With r2SCAN, we obtain for Sr2Mn2O5 (Pbam) a bulk modulus of 123 GPa. With r2SCAN+rVV10, we obtain for CsWMoO6F (P1) a bulk modulus of 47 GPa. With r2SCAN+rVV10, we obtain for Sb3TeSe3 (I-43m) a bulk modulus of 32 GPa. With r2SCAN, we obtain for Hf5Ge3B (P6_3/mcm) a bulk modulus of 148 GPa.